Simulation summary

Task: estimate the r²SCAN on r²SCAN+rVV10 geometries result for intact adsorbed SiMe3(NEt2) on Ru(0001), with a quarter layer of O in hcp hollows (2×2) (coverage 0.99 per nm²).
Answer: work function with the adsorbate 4.12 eV

Task: estimate the r²SCAN on r²SCAN+rVV10 geometries result for the adsorbed product of the step WCl5 → WCl4* + Cl* on bare Mo(110) (coverage 0.89 per nm²) (remark: the product may have lower forms).
Answer: work function with the adsorbate 4.45 eV